Calculated properties

The (11-20) face of rhombohedral CdZnS2 (R3m) (thickness t = 6.0 Å) was studied in PBE0@PBE, where its calculated bandgap energy equals 3.73 eV.

monoclinic HfZrBr4Cl4 (P2) was studied in PBE0, where its calculated bandgap energy equals 4.80 eV.

The (110) face of rock-salt LiI (thickness t = 17.0 Å) was studied in HSE06@PBE, where its calculated bandgap energy equals 4.68 eV. Measurements on bulk LiI (rock salt, Fm-3m) find a band gap of 6.1 eV (mostly low-temperature values).

Within DFT-LDA, orthorhombic MoCo2B4 (Immm) is found to have a calculated bandgap energy of 0.00 eV.